When an N atom (bonded to 2 C and Hf; one of 2 alike) of intact adsorbed Hf(NMe2)4 on OH-terminated m-HfO$_{2}$(-111) (terminal OH: 2.3 nm⁻², bridging OH: 2.3 nm⁻²) (coverage 0.76 per nm²) is calculated with PBEsol ΔSCF on r2SCAN+rVV10 geometries (remark: not checked against measurements; at best metastable, as a reacted form is lower), the core-level N 1s binding-energy shift (relative to N bonded to 2 C and Hf in gaseous Hf(NMe2)4) is -0.33 eV. We ran PBEsol ΔSCF on r2SCAN geometries on Si on Ga's site next to interstitial H in wurtzite GaN (P63mc) (charge 0, atom: N with 1 Si at 1.82 Å and 3 Ga at 1.95 to 2.02 Å, 1.8 Å from the defect) (remark: such values missed their lab check) and found that its core-level N 1s binding-energy shift (relative to the perfect crystal) is 0.06 eV.